Calculated properties

## orthorhombic CsAuTe (cesium gold telluride) (space group Pmma, no. 51), temperature: 600, doping: 20
a constant relaxation time in r2SCAN with spin-orbit coupling results
n-type Seebeck coefficient S (CRTA, n = 10²⁰ cm⁻³, T = 600 K): -109 μV K⁻¹
p-type Seebeck coefficient S (CRTA, p = 10²⁰ cm⁻³, T = 600 K): 206 μV K⁻¹

## rhombohedral Y₂SiCl₂ (space group R3̄m, no. 166), temperature: 600, doping: 20
a constant relaxation time in r2SCAN with spin-orbit coupling results
n-type Seebeck coefficient S (CRTA, n = 10²⁰ cm⁻³, T = 600 K): -240 μV K⁻¹
p-type Seebeck coefficient S (CRTA, p = 10²⁰ cm⁻³, T = 600 K): 257 μV K⁻¹